Calculated properties

SnGe [P6$_{3}$mc], at 4.5 GPa / DFT-PBE / atomic volume 27.6 Å3/atom
scheelite-type KRuO$_{4}$, +1.5% biaxial strain in the (110) plane / DFT-PBE / total magnetic moment per atom 0.16 μB per atom
Ba$_{3}$Al$_{2}$Pb$_{2}$ [Immm] / vdW-DF-C09 (remark: without LO-TO splitting) / highest phonon wavenumber at q = 0 (without LO–TO splitting) 373 1/cm
Zn$_{5}$S$_{3}$Se$_{2}$ [R3m] / DFT-PBE / length of lattice vector a 3.931 Å / unit-cell parameter c 48.30 Å / density 4.478 g cm⁻³ / ⟨d$_{NN}$⟩ 2.381 Å
TiP [P6$_{3}$/mmc] / MACE-MPA-0 (machine-learned potential) / atomic volume 15.4 Å3/atom
SnGeSi$_{2}$O$_{8}$ [P3], +1.6% biaxial strain in the (0001) plane / PBE+D3 / atomic volume 18.2 Å3/atom
HfZrV$_{2}$S$_{8}$ [P2/m], +2.25% shear strain between [010] and [100] / TPSS / total magnetic moment per atom 0.17 μB per atom
Mg$_{3}$Zn$_{2}$O$_{5}$ [R$\bar{3}$m], at 2 GPa / PBE+U / m$_{e}$* 0.32 m0
VRuO$_{4}$ [Cmmm], -1.2% uniaxial strain along [001] / CHGNet 0.3.0 (machine-learned potential) (remark: doubtful: it relaxed to a cell whose proportions differ from the given one's by over 8%) / atomic volume 10.6 Å3/atom
In2AuSb3 [Imm2] / DFT-PBEsol / calculated energy gap 0.00 eV
Ti$_{3}$Mo$_{3}$Co$_{7}$ [R3m], -1.5% biaxial strain in the (11-20) plane / DFT-r2SCAN / strain perpendicular to the (11$\bar{2}$0) plane 1.109 %
Al$_{2}$B$_{2}$N$_{3}$P [P3m1] / DFT-PBEsol / length of lattice vector a 3.022 Å / unit-cell parameter c 9.923 Å / density 3.143 g cm⁻³ / ⟨d$_{NN}$⟩ 1.702 Å